Compound & Symmetry & Case & Functional & Remark & Result & lab value \\
\hline
orthorhombic CoFe & Cmmm & - & PBE & - & volumetric mass density 8.337 g cm⁻³; mean nearest-neighbour (NN) spacing 2.451 Å; cell parameter a 2.828 Å; cell length b 4.039 Å; c-axis length 4.003 Å; shortest Co nearest-neighbor distance 2.451 Å & CoFe (phase not stated): density 8031 kg/m³ \\
hexagonal Ag3Cu3Sn2 & P-6m2 & uniaxially strained by +2.4% along [1-100] & MACE-MPA-0 (machine-learned potential) & - & strain energy 1.389 meV/atom; longitudinal stress in uniaxial tension (+) or compression (−) 1.055 GPa & - \\
tetragonal Sr3Hf2ZrO9 & P4/mmm & +3% (001) biaxial strain & PBEsol & doubtful & harmonic average of the effective mass of holes over crystal directions 1.289 mₑ & - \\
cubic V6FePd & Pm-3 & - & PBE & - & N(E) within ~0.2 eV of E_F 0.848 states/eV per atom & - \\
beta-GaSe & P63/mmc & -1% biaxial strain in the (0001) plane & SevenNet-l3i5+D3(BJ) (machine-learned potential) & - & strain energy 1.771 meV/atom; average in-plane normal stress (+ tensile, − compressive) -1.180 GPa & - \\
rhombohedral ScInN2 & R-3m & uniaxially strained by +1.5% along [0001] & PBEsol & - & computed electronic band gap 1.72 eV & - \\
trigonal PdCr2RuP4 & P-3m1 & +1.2% (0001) biaxial strain & PBE & - & strain along the (0001) plane normal -1.178 % & - \\
cubic Co4Mn3Al & Im-3m & - & MACE-MPA-0 (machine-learned potential) & - & G_H 105.6 GPa; VRH Young's modulus 266.1 GPa; elastic constant C11 272.6 GPa; elastic constant C12 140.7 GPa; elastic constant C44 144.7 GPa & - \\
cubic double perovskite Ba2CaOsO6 & - & at 3 GPa & PBEsol & - & net spin moment 0.16 μB per atom & - \\
Al2TaNbO8 & Imm2 & - & PBEsol & - & volumetric mass density 6.117 g cm⁻³; mean nearest-neighbour (NN) spacing 1.902 Å; cell parameter a 6.466 Å; cell length b 6.475 Å; c-axis length 5.911 Å; ⟨d_NN⟩ (Al site, 6-fold coordination) 1.929 Å & - \\
cubic W3SiC4 & P-43m & - & PBEsol & - & volumetric mass density 10.73 g cm⁻³; mean nearest-neighbour (NN) spacing 1.933 Å; cell parameter a 4.596 Å; ⟨d_NN⟩ (W site, 4-fold coordination) 2.032 Å & - \\
orthorhombic Ga3AlP4 & Amm2 & - & HSE06@PBE & - & computed minimum vertical band gap 2.287 eV & - \\